DFT results

N vacancy with added O near the interface of SiO2 on Si3N4 (model 2), 0.0 Å into the a-Si3N4 from interface 1 by DFT (r2SCAN) (remark: one site in one model; the same calculation in HSE06 missed its lab check) -> (+1/0) charge transition level above the VBM of amorphous Si3N4 1.20 eV, (0/-1) charge transition level above the VBM of amorphous Si3N4 2.28 eV